{"compound": "UY3K3Se8", "space_group": "No. 166", "method": "r2SCAN+rVV10", "mean electron effective mass [electron masses]": 9.60}
{"compound": "CaCrO5As", "space_group": "No. 15", "method": "r2SCAN+U", "mean electron effective mass [electron masses]": 2.00}
{"compound": "C12H12O4", "space_group": "No. 4", "method": "r2SCAN+rVV10", "mean electron effective mass [electron masses]": 4.50}
{"compound": "KCaPmBr6", "space_group": "P-31c", "method": "r2SCAN+rVV10", "mean electron effective mass [electron masses]": 4.60}
{"compound": "RuMgO4", "space_group": "No. 13", "method": "DFT (r2SCAN)", "mean electron effective mass [electron masses]": 3.40}
{"compound": "SrTeS3", "space_group": "No. 11", "method": "r2SCAN+rVV10", "mean electron effective mass [electron masses]": 0.26}
{"compound": "SnGaCaH", "space_group": "No. 156", "method": "DFT (r2SCAN)", "mean electron effective mass [electron masses]": 0.29}
{"compound": "Mg2PaN3", "space_group": "Immm", "method": "DFT (r2SCAN)", "mean electron effective mass [electron masses]": 2.00}
{"compound": "C14H14F6N2O6S2", "space_group": "P-1", "method": "r2SCAN+rVV10", "mean electron effective mass [electron masses]": 37.00}
{"compound": "Ti2CsBr7", "space_group": "No. 11", "method": "r2SCAN+U+rVV10", "mean electron effective mass [electron masses]": 15.00}
{"compound": "PbMgAt4", "space_group": "No. 12", "method": "r2SCAN+rVV10", "mean electron effective mass [electron masses]": 0.31}
{"compound": "Ba2MgAsP", "space_group": "Cmc21", "method": "r2SCAN+rVV10", "mean electron effective mass [electron masses]": 0.47}
{"compound": "RuPbF6", "space_group": "No. 2", "method": "DFT (r2SCAN)", "mean electron effective mass [electron masses]": 9.50}
{"compound": "InK2Rb3I6", "space_group": "No. 12", "method": "r2SCAN+rVV10", "mean electron effective mass [electron masses]": 0.67}
{"compound": "SrAsF5", "space_group": "Pbcm", "method": "DFT (r2SCAN)", "mean electron effective mass [electron masses]": 1.20}
{"compound": "P4N3Cl11", "space_group": "No. 146", "method": "r2SCAN+rVV10", "mean electron effective mass [electron masses]": 4.40}
{"compound": "VCrO4", "space_group": "No. 74", "method": "r2SCAN+U", "mean electron effective mass [electron masses]": 1.80}
{"compound": "Tl2Ce2PaS6", "space_group": "C2/m", "method": "r2SCAN+rVV10", "mean electron effective mass [electron masses]": 5.20}
{"compound": "C2H5LiO2", "space_group": "No. 61", "method": "r2SCAN+rVV10", "mean electron effective mass [electron masses]": 2.80}
{"compound": "C12H20CoN2O12", "space_group": "No. 2", "method": "r2SCAN+U+rVV10", "mean electron effective mass [electron masses]": 4.20}
{"compound": "BiAlNi2Ti2", "space_group": "No. 122", "method": "DFT (r2SCAN)", "mean electron effective mass [electron masses]": 0.90}
{"compound": "Ag3CrO4Cl", "space_group": "P4/nmm", "method": "DFT (r2SCAN)", "mean electron effective mass [electron masses]": 2.30}
{"compound": "In3PdNa3O8", "space_group": "No. 166", "method": "DFT (r2SCAN)", "mean electron effective mass [electron masses]": 1.00}
{"compound": "BiNdCa2O6", "space_group": "No. 146", "method": "DFT (r2SCAN)", "mean electron effective mass [electron masses]": 0.81}
{"compound": "MnCeRb2O4", "space_group": "No. 10", "method": "r2SCAN+U", "mean electron effective mass [electron masses]": 26.00}
{"compound": "Ag2IBr", "space_group": "I-42d", "method": "r2SCAN+rVV10", "mean electron effective mass [electron masses]": 0.22}
{"compound": "PaSr2Li3Se6", "space_group": "No. 12", "method": "r2SCAN+rVV10", "mean electron effective mass [electron masses]": 49.00}
{"compound": "RuNaCl6", "space_group": "No. 166", "method": "r2SCAN+rVV10", "mean electron effective mass [electron masses]": 4.40}
{"compound": "Bi3Co3Nb2Mg", "space_group": "No. 9", "method": "DFT (r2SCAN)", "mean electron effective mass [electron masses]": 1.50}
{"compound": "Hg2BaRb2Se4", "space_group": "No. 12", "method": "r2SCAN+rVV10", "mean electron effective mass [electron masses]": 0.23}
{"compound": "Ru4Sr7O19", "space_group": "No. 12", "method": "hybrid DFT (HSE06)", "mean electron effective mass [electron masses]": 8.40}
{"compound": "CrBeTlS3", "space_group": "No. 63", "method": "DFT (r2SCAN)", "mean electron effective mass [electron masses]": 1.10}